DFT results

compound; space group; case; method; remark; surface energy per unit area [J/m2]
SnSiO4; Cmmm; (010) surface, 9.7 Å film; PW91; doubtful: it includes the strain energy of another functional's geometry; 1.3
Sc2GaN3; Cmc21; (100) surface, 5.4 Å film; DFT-PBEsol; -; 1.6
Ti2CN(110) surface; P4/mmm; 8.6 Å thick film; optB88-vdW; doubtful: it includes the strain energy of another functional's geometry; 1.7
FePtPd2Ni2(100) surface; C2; 6.5 Å thick film; DFT-PBE; doubtful: it includes the strain energy of another functional's geometry; 1.7
BaPbS2; R-3m; (11-20) surface, 4.3 Å film; DFT-PBE; doubtful: it includes the strain energy of another functional's geometry; 0.3
delafossite PdCoO2(11-20) surface; R-3m; 5.6 Å thick film; DFT (r2SCAN); doubtful: it includes the strain energy of another functional's geometry; 1.9
Ge2SiC(11-20) surface; P3m1; 7.0 Å thick film; DFT (r2SCAN); doubtful: it includes the strain energy of another functional's geometry; 0.5
WAlBi; I4mm; (100) surface, 8.8 Å film; PET-MAD-S 1.6 (machine-learned potential); -; 1.5
Na4MgTe2Cl2(100) surface; I4/mmm; 11.8 Å thick film; DFT (r2SCAN); -; 0.2
CoCu3(11-20) surface; R-3m; 5.0 Å thick film; MACE-MPA-0 (machine-learned potential); -; 1.7
In2GaTe2Se(11-20) surface; P3m1; 8.4 Å thick film; DFT-PBEsol; -; 0.3
LaCu2Sn2(100) surface; P4/nmm; 6.7 Å thick film; PBE+D3(BJ); doubtful: it includes the strain energy of another functional's geometry; 1.3
trigonal barium disilicide(11-20) surface; -; 8.2 Å thick film; PET-OMAD-S (machine-learned potential); -; 0.5
InAl2Sb3(11-20) surface; P3m1; 4.4 Å thick film; DFT (LDA); -; 0.5
YSc2In3N6(100) surface; C2/m; 20.9 Å thick film; DFT (r2SCAN); -; 1.3
AlN (aluminum nitride); -; (11-20) face, 9.3 Å thick film; MACE-MPA-0 (machine-learned potential); -; 2.1